monoclinic Mg₂AgGaTe₃Se in Cc; MS1 (remark: doubtful: it includes the strain energy of another functional's geometry); energy relative to the Cm ordering with 67% unlike pairs 14.30 meV per atom
triclinic MgCu₂SiSSe₃ in P1, P1 ordering, 50% unlike pairs; HSEsol (remark: doubtful: it includes the strain energy of another functional's geometry); energy relative to the Cm ordering with 67% unlike pairs 17.92 meV per atom
monoclinic MgAl₂Nb₆C₃ in Cc; MS-PBEl (remark: doubtful: it includes the strain energy of another functional's geometry); energy relative to the Cm ordering with 67% unlike pairs 0.084 meV per atom
monoclinic Ag₂HgSiSeTe₃ in Cm, Cm ordering, 50% unlike pairs; PBEsol; energy relative to the Cm ordering with 67% unlike pairs 71.09 meV per atom
monoclinic Cd₃AlGa₂Bi₃Te₃ in Cm, Cm ordering, 56% unlike pairs; r2SCANh (remark: doubtful: it includes the strain energy of another functional's geometry); energy relative to the Cm ordering with 67% unlike pairs -0.201 meV per atom
monoclinic Mn₆Fe₃Co₂Ni in Cm, Cm ordering, 33% unlike pairs; HSE06 (remark: doubtful: it includes the strain energy of another functional's geometry); energy relative to the Cm ordering with 67% unlike pairs -0.337 meV per atom
monoclinic Fe₃Co₆Ni₂Pd₄ in Cm, Cm ordering, 33% unlike pairs; EAM (force field); energy relative to the Cm ordering with 67% unlike pairs 7.658 meV per atom
monoclinic TaNb₂Se₆H₃ in Cc; HSE06+D3; energy relative to the Cm ordering with 67% unlike pairs -0.010 meV per atom
monoclinic Ag₂ZnSiSSe₃ in Cm, Cm ordering, 50% unlike pairs; HSE06; energy relative to the Cm ordering with 67% unlike pairs -20.54 meV per atom
monoclinic Cd₂Zn₃SeSTe₃ in Cm, Cm ordering, 56% unlike pairs; r²SCAN; energy relative to the Cm ordering with 67% unlike pairs 0.388 meV per atom
monoclinic Cs₃PSeS₂ in Cm, Cm ordering, 33% unlike pairs; r²SCAN; energy relative to the Cm ordering with 67% unlike pairs 0.652 meV per atom
triclinic Ag₂CdSiSTe₃ in P1, P1 ordering, 50% unlike pairs; HSE06; energy relative to the Cm ordering with 67% unlike pairs 3.644 meV per atom
triclinic Cu₂ZnSiSSe₃ in P1; HSE06; energy relative to the Cm ordering with 67% unlike pairs -8.241 meV per atom
monoclinic Cu₂CdGeSeS₃ in Cm, Cm ordering, 50% unlike pairs; HSE06; energy relative to the Cm ordering with 67% unlike pairs 22.81 meV per atom
triclinic MgAg₂SiTeSe₃ in P1; PBEsol; energy relative to the Cm ordering with 67% unlike pairs -13.09 meV per atom